DFT results

When Se substituting for Al in Al2O3 [Pbcn] (1 in 16) is calculated with r2SCAN+rVV10 (remark: doubtful: it includes the strain energy of another functional's geometry), the energy of substitution is 10.29 eV.
When Ta incorporated on the Er sublattice in C15 ErPt2 (1 out of 8) is calculated with PBEsol (remark: not the ground state; doubtful), the energy of substitution is 3.11 eV.
When Sb incorporated on the Si sublattice in γ-yttrium disilicate (1 out of 8) is calculated with TM (remark: doubtful: it includes the strain energy of another functional's geometry), the energy of substitution is 6.14 eV.
We ran PBEsol on Ag incorporated on the Pd sublattice (11-fold site) in VPd5As (vanadium palladium arsenide) [P4/mmm, no. 123] (1 out of 20) and found that its energy of substitution is 1.16 eV.
When Pd incorporated on the Au sublattice in intermetallic BaMg2Au [R3m, no. 160] (1 out of 8) is calculated with HSE06, the energy of substitution is -0.21 eV.
When Sb incorporated on the S sublattice in HgIn4P4S [R3m, no. 160] (1 out of 4) is calculated with r2SCAN+D3(BJ)-ATM, the energy of substitution is 1.99 eV.
We ran HSE06 on Mo substituting for Nb in TiNbWAl9 [Cm] (1 in 5) and found that its energy of substitution is 0.61 eV.
We ran PBEsol on vanadium incorporated on the Ta sublattice in intermetallic Ta2Pd3 [I4/mmm, no. 139] (1 out of 10) and found that its energy of substitution is 0.23 eV.
We ran SevenNet-0+D3(BJ) (machine-learned potential) on Se incorporated on the C sublattice in Al4CO4 (aluminum tetraoxycarbide) [Cmc21, no. 36] (1 out of 6) and found that its energy of substitution is 1.46 eV.
We ran SevenNet-0 (machine-learned potential) on Zr incorporated on the Pd sublattice in CsCl-type PdAl (1 out of 16) and found that its energy of substitution is 1.08 eV.
We ran HSE06 on Al substituting for Ga in BaCaZn2Ga2 [P-3m1] (1 in 8) and found that its energy of substitution is 0.44 eV.
When Zr incorporated on the Ti sublattice (site 2 of 2) in Ti4SnPN2 [P-6m2, no. 187] (1 out of 16) is calculated with LDA (remark: doubtful: it includes the strain energy of another functional's geometry), the energy of substitution is 0.20 eV.
We ran SevenNet-0 (machine-learned potential) on Hf incorporated on the Ta sublattice (next to 4 Ta and 4 W) in intermetallic Ta4W3 [R-3m, no. 166] (1 out of 16) and found that its energy of substitution is 0.41 eV.
When Sb substituting for Ni in Ni2In3 [P-3m1] (1 in 12) is calculated with LDA (remark: doubtful: it includes the strain energy of another functional's geometry), the energy of substitution is 2.44 eV.
We ran PBEsol on Cd incorporated on the Mg sublattice in intermetallic Ca2MgCu4 [I4/mcm, no. 140] (1 out of 4) and found that its energy of substitution is 0.14 eV.
We ran r2SCAN+rVV10 on Fe substituting for Mo in V6WMo [Amm2] (1 in 4) (remark: doubtful: it includes the strain energy of another functional's geometry) and found that its energy of substitution is 0.25 eV.